{"formula": "LuPdAs", "sg": "P-62m", "xc": "r2SCAN with spin–orbit coupling", "remark": "The undoped crystal's own electrons and holes change the coefficient by 10 μV/K or more up to 10²⁰ per cm³ at 300 K, up to 10²¹ at 600 K and up to 10²¹ at 900 K, and the second set's often at heavier doping and lower temperature too. Those values, of which some even have their sign reversed, hang on the overlap, and on giving electrons and holes the same relaxation time. r2SCAN can close a real gap. HSE06 gives these bands no gap", "undoped Seebeck coefficient (300 K) [μV/K]": -7, "undoped Seebeck coefficient (600 K) [μV/K]": -1, "undoped Seebeck coefficient (900 K) [μV/K]": -3}